DFT results

mBEEF predicts that hexagonal VRu3 [P63/mmc, No. 194] has a mean atomic volume of 13.2 A^3/atom.

BEEF-vdW predicts that tetragonal TiIn3 [I4/mmm, No. 139] (remark: without LO-TO splitting) has a highest-frequency Γ mode without LO–TO splitting of 179 cm-1.

DFT (PBEsol) gives monoclinic Cu2ZnIn2Se4S [Cm, No. 8] a K_0 of 65 GPa.

MS2 gives tetragonal Cu2ZnSiSe4 (copper zinc silicon selenide) [I-42m, No. 121] (remark: doubtful: it includes the strain energy of another functional's geometry) a formation energy of -0.33 eV per atom.

hybrid DFT (HSE06) gives tetragonal Rb2HCl [P4/mmm, No. 123] (remark: doubtful: it includes the strain energy of another functional's geometry) an enthalpy of mixing ΔH_mix from the Fm-3m end members RbCl and RbH of 25.75 meV atom⁻¹.

hybrid DFT (HSE06) predicts that cubic PdCu4Sb [F-43m, No. 216] has a K_0 of 120 GPa.

DFT-LDA predicts that Y2PtAl3 [R-3m] has an average DOS within approximately ±0.2 eV of the Fermi level of 0.607 states/eV per atom.

PET-OMAD-S+D3(BJ) (machine-learned potential) predicts that TeSeO6 [R-3] (+2.4% uniaxial strain along [0001]) has a strain energy of 3.611 meV atom⁻¹ and an applied uniaxial stress (σ > 0 for tension) of 4.766 GPa.

CAM-B3LYP predicts that tetragonal InAl2P2Sb [I-4m2, No. 119] has a calculated energy gap of 4.53 eV.

DFT (r2SCAN) predicts that cubic PdSn2 [Fm-3m, No. 225] (remark: without LO-TO splitting) has a highest-frequency Γ mode without LO–TO splitting of 138 cm-1.

MACE-MPA-0 (machine-learned potential) predicts that tetragonal Ti3Pd5 [P4/mmm, No. 123] ((001) biaxial strain, ε = -1.5%) (remark: without LO-TO splitting) has a highest-frequency Γ mode without LO–TO splitting of 231 cm-1.

DFT-LDA predicts that rhombohedral Ca2ZnAl3 [R-3m, No. 166] has an average DOS within approximately ±0.2 eV of the Fermi level of 0.533 states/eV per atom.